Computed values

| formula | symmetry | functional | density of states at the Fermi energy [per eV per atom] |
|---|---|---|---|
| SrCa4Al5Sn | P-6m2 | r2SCAN | 0.37 |
| FePd6Al | Cmmm | r2SCAN | 0.46 |
| NbRh2Pd2 | Cmcm | r2SCAN | 0.73 |
| KIr2As2 | I4/mmm | r2SCAN | 0.25 |
| PdTeSe | Pmn21 | r2SCAN | 0.44 |
| SrSn5Te7 | Cmcm | r2SCAN+rVV10 | 0.48 |
| Ta4Sn | C2/m | r2SCAN | 0.83 |
| IrV2S4 | C2/m | r2SCAN | 0.27 |